V_O with 2 added H near the a-Al2O3/a-InGaZnO4 interface, 0.4 Å deep in a-Al2O3, measured from interface 2
functional: HSE
remark: one site in one model; includes a wider rearrangement of the stack; an unsure charge correction; a lower structure may be missing; the passivant doesn't stay bonded at the defect; not checked against measurements
binding energy (positive if bound) relative to 2 separate atoms of interstitial H 5.2 Å into the amorphous Al2O3, Fermi level at the VBM of amorphous InGaZnO4: 0.06 eV
binding energy, positive = bound, referenced to 2 separate H interstitial atoms 5.2 Å into the amorphous Al2O3, at EF = E_mid(a-InGaZnO4): 0.06 eV
binding energy (positive if bound) relative to 2 separate atoms of interstitial H 5.2 Å into the amorphous Al2O3, Fermi level at the CBM of amorphous InGaZnO4: 0.06 eV